Simulation summary

According to GGA-PBEsol, a vacancy on O's site in wurtzite ZnO [P63mc] (neutral) (remark: a lower structure may have been missed; this charge state may not be the stable one) has a separation between the vacancy site and its nearest Zn neighbour of 1.71 Å and a d(vacancy–Zn) for the 2nd–4th nearest Zn of 1.77 Å.